Computed values

## KAgC2 (space group P4_2/mmc, tetragonal)
HSE06 results
hole mass (harmonic mean over directions): 2.387 m_e

## SrYAgSTe2(010) surface (space group Cmcm, orthorhombic), 14.3-Å-thick slab
r2SCAN results
ionization energy: 3.63 eV

## CdHg3Se3Te (space group R3m), neutral Se vacancy, 32-atom cell, from the pure elements
SevenNet-l3i5 (machine-learned potential) results
formation energy: 1.31 eV

## Ag2HgGeSe3Te (space group Cm, monoclinic), Cu_Ag center, 1-in-8 replacement
r2SCAN results
lattice constant a: 8.616 Å
lattice constant b: 8.439 Å
lattice constant c: 7.348 Å
mean distance from the doped site to its 4 nearest neighbours: 2.462 Å
change in volume per atom: -1.692 %

## Sr3Cu2O5 (space group Immm, orthorhombic), N_O center (site 2 of 3), 1-in-25 replacement
PBEsol results
density of states within about 0.4 eV of the Fermi level: 0.251 states/eV per atom

## Ti5Pd3 (space group P4/mmm, tetragonal), neutral Vac_Pd center (site 2 of 2), supercell of 32 atoms, under titanium-rich conditions
MS1 results
remark: doubtful: it includes the strain energy of another functional's geometry
formation energy: 1.31 eV

## WP4 (space group C2/c, monoclinic)
PBEsol results
volume: 16.0 Å³/atom

## Ta2V3W (space group R-3m, rhombohedral)
LDA results
density of states within about 0.4 eV of the Fermi level: 0.810 states/eV per atom

## ZrMnP(010) surface (space group Pnma, orthorhombic), 7.2-Å-thick slab
PBEsol results
work function: 4.01 eV

## Hf5MoFe4(110) surface (space group P4/mmm, tetragonal), 4.4-Å-thick slab
HSE06 results
calculated band gap: 0.00 eV

## Zr6GaBi (space group Pm-3, cubic), Hg_Ga center, 1-in-4 replacement
PET-OMAD-S (machine-learned potential) results
substitution energy: 0.19 eV

## Sr3PdAl3Ge2 (space group P-62m, hexagonal)
MACE-MPA-0 (machine-learned potential) results
shear modulus (Hill average): 26.30 GPa
Young's modulus (Hill average): 66.95 GPa
elastic constant C11: 64.66 GPa
elastic constant C12: 35.18 GPa
elastic constant C13: 35.02 GPa
elastic constant C33: 115.3 GPa

## NiAgF2(11-20) surface (space group R-3m, rhombohedral), 7.3-Å-thick slab
HISS results
largest spin moment on one atom: 1.807 μB

## Mg4Pd3 (space group R-3), neutral Mg vacancy (next to 2 Mg and 6 Pd), 28-atom cell, Pd-rich
PBEsol results
formation energy: -0.86 eV

## Hf3Co2Zn3 (space group P31m, trigonal), Ni_Co center, 1-in-6 replacement
r2SCAN+rVV10 results
density of states within about 0.4 eV of the Fermi level: 0.635 states/eV per atom

## InSn3Bi(010) surface (space group P2_1/m, monoclinic), 6.0-Å-thick slab
HSE06 results
remark: doubtful: it includes the strain energy of another functional's geometry
surface energy: 0.36 J/m2

## MgScZr2(110) surface (space group P4mm, tetragonal), 8.9-Å-thick slab
MVS results
work function: 3.57 eV

## Zr3VC2 (space group P63/mmc)
PBEsol+DMFT results
remark: not the ground state
largest lasting moment of a d shell in the paramagnet: 2.281 μB
largest instantaneous moment of a d shell: 2.865 μB

## chalcopyrite MgSnSb2(110) surface, 9.2-Å-thick slab
vdW-DF3-opt1 results
ionization energy: 4.97 eV

## RuO3 (space group P6_322, hexagonal), Cl_O center, 1-in-18 replacement
r2SCAN results
lattice constant a: 4.784 Å
lattice constant c: 4.376 Å
mean distance from the doped site to its 2 nearest neighbours: 2.313 Å
change in volume per atom: 4.169 %

## SrAuAs (space group P63/mmc), Se substituting for As, 1 in 8
MS-PBEl results
substitution energy: 0.27 eV

## Bi2STeI2 (space group Pm, monoclinic), two-dimensional structure, 3-layer stack
r2SCAN+D3(BJ) results
calculated band gap: 0.98 eV

## NaICl2 (space group P63/mmc), (11-20) surface, 10.9 Å film
r2SCAN results
calculated smallest direct gap: 1.777 eV

## Ca2La3Sn3 (space group P63/mcm), neutral Sn vacancy, 32-atom cell
r2SCAN results
mean outward shift of the defect site's first shell of neighbours: 0.041 Å
largest shift of a host atom: 0.164 Å